Calculated properties

r2SCAN predicts that ScHf3N (space group Pmn2_1) has a ρ_calc of 10.57 g/cm^3, a signed distance to the hull of all other phases (positive above) of 73 meV per atom, an E_coh per atom of 6.39 eV atom⁻¹ and an electronic DOS g(E_F) of 0.68 per eV per atom.

r2SCAN predicts that MgGaAlON2 (space group Cmc2_1) has a ρ_calc of 4.05 g/cm^3, a signed distance to the hull of all other phases (positive above) of 158 meV per atom and an E_coh per atom of 5.02 eV atom⁻¹.

r²SCAN+rVV10 gives Hg3ZnF4 (space group P21/c) a ρ_calc of 9.58 g/cm^3, a signed distance to the hull of all other phases (positive above) of 26 meV per atom and an E_coh per atom of 2.58 eV atom⁻¹.

r2SCAN predicts that Ti4Co4SnSb3H (space group Cm) has a ρ_calc of 7.42 g/cm^3 and an E_coh per atom of 4.42 eV atom⁻¹.

r2SCAN gives Zr5Sb4 (space group P6_3/mcm) a ρ_calc of 7.82 g/cm^3, a signed distance to the hull of all other phases (positive above) of 49 meV per atom, an E_coh per atom of 5.07 eV atom⁻¹ and an electronic DOS g(E_F) of 0.70 per eV per atom.

r2SCAN predicts that Ba3Pt4Zn4 (space group I-43m) has a ρ_calc of 9.59 g/cm^3, an E_coh per atom of 3.86 eV atom⁻¹ and an electronic DOS g(E_F) of 0.288 per eV per atom.

r2SCAN gives barium tetraborate (space group Pnma) a ρ_calc of 4.55 g/cm^3, a signed distance to the hull of all other phases (positive above) of -14 meV per atom and an E_coh per atom of 6.70 eV atom⁻¹. As measured, BaB4O7 (monoclinic, P21/c) has a density of 3.57 g/cm³ (single crystal).

r2SCAN gives CoGaB (space group Cmcm) a ρ_calc of 7.36 g/cm^3, a signed distance to the hull of all other phases (positive above) of 204 meV per atom and an electronic DOS g(E_F) of 0.42 per eV per atom.

r²SCAN+rVV10 predicts that SrSmSbS4 (space group Pnma) has a ρ_calc of 4.81 g/cm^3 and a signed distance to the hull of all other phases (positive above) of -7 meV per atom.

r2SCAN gives Ni2InSi2 (space group I4/mmm) a ρ_calc of 6.52 g/cm^3, a signed distance to the hull of all other phases (positive above) of 249 meV per atom, an E_coh per atom of 4.34 eV atom⁻¹ and an electronic DOS g(E_F) of 0.45 per eV per atom.

r2SCAN gives Al9Si8Te8 (space group R-3m) a ρ_calc of 3.59 g/cm^3, an E_coh per atom of 3.71 eV atom⁻¹ and an electronic DOS g(E_F) of 0.196 per eV per atom.

r2SCAN predicts that K4Ba4Bi4HfSn3O24 (space group I-42m) has a ρ_calc of 7.12 g/cm^3, a signed distance to the hull of all other phases (positive above) of 33 meV per atom and an E_coh per atom of 4.62 eV atom⁻¹.